Computed values

crystal, symmetry, functional, "resistivity times mean free path, ρλ (in the basal plane) [10⁻¹⁶ Ω m²]", "resistivity times mean free path, ρλ (along c) [10⁻¹⁶ Ω m²]"
WCu, P4/mmm, r2SCAN meta-GGA, 5.240, 9.244